Simulation summary

Compound, Case, Functional, max. Nb-F bond length (adsorbate) [Å]
NbF₅ adsorbed on a silicon-terminated NbSi₂(101̄2) slab precovered with 5.2 iodine atoms per nm², 1.53 nm² cell, rev-vdW-DF2, 1.90